## In-Ga-O in the amorphous phase (In:Ga at. ratio 1:2), Ga atom (bonded to 5 O; 2.89 Å from the defect) at interstitial H (charge +1; as a hydroxyl; nearest metals Ga at 2.5 Å, Ga at 2.6 Å, Ga at 2.8 Å, Ga at 2.9 Å and In at 3.1 Å)
DFT (r2SCAN) results
remark: not checked against measurements; a learned potential made the glass; includes a lasting rearrangement of the glass; without the cell's charged background, about 0.2 eV higher per unit of positive charge; with the core hole its sign may differ
initial-state Ga 1s core-level shift (CLS) from the mean Ga binding energy in the defect-free film: 0.33 eV
defect-induced initial-state shift in the Ga 1s binding energy of the same atom: 0.30 eV

## In-Ga-O in the amorphous phase (In:Ga at. ratio 1:5), Ga atom (bonded to 5 O; 3.30 Å from the defect) at an O vacancy holding one H (charge -1; as H on metal; the missing O was bonded to 3 Ga; nearest metals Ga at 1.8 Å, Ga at 1.8 Å, Ga at 2.0 Å, Ga at 3.3 Å and Ga at 3.6 Å)
DFT (r2SCAN) results
remark: not checked against measurements; a learned potential made the glass; metals trap two of the electrons, and in HSE06 such forms are almost never as stable as charge +1; without the cell's charged background, about 0.2 eV higher per unit of positive charge; with the core hole its sign may differ
initial-state Ga 1s core-level shift (CLS) from the mean Ga binding energy in the defect-free film: 0.15 eV
defect-induced initial-state shift in the Ga 1s binding energy of the same atom: -0.04 eV

## Ga-Zn-O in the amorphous phase (Ga:Zn at. ratio 2:1), Ga atom (bonded to 4 O; 3.48 Å from the defect) at interstitial H (charge +1; as a hydroxyl; nearest metals Ga at 2.3 Å, Ga at 2.5 Å, Ga at 2.5 Å, Ga at 2.7 Å and Zn at 2.8 Å)
DFT (r2SCAN) results
remark: not checked against measurements; a learned potential made the glass; includes a lasting rearrangement of the glass; without the cell's charged background, about 0.2 eV higher per unit of positive charge; with the core hole its sign may differ
initial-state Ga 1s core-level shift (CLS) from the mean Ga binding energy in the defect-free film: 0.19 eV
defect-induced initial-state shift in the Ga 1s binding energy of the same atom: -0.01 eV

## amorphous In-Ga-Zn oxide (In:Ga:Zn = 1:4:1), Ga atom (bonded to 4 O; 2.92 Å from the defect) at an O vacancy (charge 0; the missing O was bonded to 2 Ga and 1 Zn; nearest metals Zn at 1.3 Å, Ga at 1.5 Å, Ga at 2.9 Å, Ga at 3.2 Å and Ga at 3.3 Å)
DFT (r2SCAN) results
remark: not checked against measurements; a learned potential made the glass; with the core hole its sign may differ
initial-state Ga 1s core-level shift (CLS) from the mean Ga binding energy in the defect-free film: 0.33 eV
defect-induced initial-state shift in the Ga 1s binding energy of the same atom: 0.33 eV